Calculated properties

[GGA-PBEsol] Ti8CdCu3 (C2/m, no. 12) (remark: doubtful: the cell and its end members may not have kept one structure): ΔH_mix relative to Ti2Cu (I4/mmm) and Ti2Cd (I4/mmm) = 41.12 meV/atom